First-principles data

| formula | symmetry | functional | result |
|---|---|---|---|
| VCrIr2 | P4/mmm, tetragonal | r2SCAN | imaginary part of the interband dielectric function at 0.5 eV 82; imaginary part of the interband dielectric function at 0.75 eV 71; imaginary part of the interband dielectric function at 1 eV 81; imaginary part of the interband dielectric function at 1.25 eV 54; imaginary part of the interband dielectric function at 1.5 eV 52; imaginary part of the interband dielectric function at 2 eV 33 |
| CaLaPt | P4/mmm, tetragonal | r2SCAN | imaginary part of the interband dielectric function at 0.5 eV 14; imaginary part of the interband dielectric function at 0.75 eV 24; imaginary part of the interband dielectric function at 1 eV 26; imaginary part of the interband dielectric function at 1.25 eV 28; imaginary part of the interband dielectric function at 1.5 eV 27; imaginary part of the interband dielectric function at 2 eV 13 |
| LaY2Pt9 | R-3m, rhombohedral | r2SCAN | imaginary part of the interband dielectric function at 3 eV 15; imaginary part of the interband dielectric function at 5 eV 6.4 |
| MgNi5B2 | Immm, orthorhombic | r2SCAN | imaginary part of the interband dielectric function at 3 eV 12; imaginary part of the interband dielectric function at 5 eV 6.7 |
| ZrRh2Si2 | I4/mmm, tetragonal | r2SCAN | imaginary part of the interband dielectric function at 3 eV 12; imaginary part of the interband dielectric function at 5 eV 9.1 |
| DyMgSn | I4/mmm, tetragonal | r2SCAN | imaginary part of the interband dielectric function at 0.5 eV 30; imaginary part of the interband dielectric function at 0.75 eV 26; imaginary part of the interband dielectric function at 1 eV 23; imaginary part of the interband dielectric function at 1.25 eV 19; imaginary part of the interband dielectric function at 1.5 eV 17; imaginary part of the interband dielectric function at 2 eV 16 |
| Rh5Al6 | Immm, orthorhombic | r2SCAN | imaginary part of the interband dielectric function at 0.5 eV 69; imaginary part of the interband dielectric function at 0.75 eV 29; imaginary part of the interband dielectric function at 1 eV 18; imaginary part of the interband dielectric function at 1.25 eV 19; imaginary part of the interband dielectric function at 1.5 eV 21; imaginary part of the interband dielectric function at 2 eV 20 |
| BaMg6In2 | P4/mmm, tetragonal | r2SCAN | imaginary part of the interband dielectric function at 3 eV 9.4; imaginary part of the interband dielectric function at 5 eV 1.8 |